Crystal & Symmetry & Case & Theory & Volume per atom [Å^3/atom] \\
\hline
GaAlO$_{3}$ & Cm, #8 & uniaxially strained by -1.5% along [001] & MACE-MPA-0 (machine-learned potential) & 10 \\
FeB-type titanium monosilicide & Pnma, #62 & under an applied pressure of 6 GPa & PBE & 14 \\
Ga$_{2}$Al$_{3}$P$_{2}$As$_{3}$ & Imm2, #44 & -3% equibiaxial strain in (100) & PET-OMAD-S+D3(BJ) (machine-learned potential) & 20 \\
SnSiO4 & I41md & +1.2% biaxial strain in the (001) plane & rigid-ion Morse (force field) & 10 \\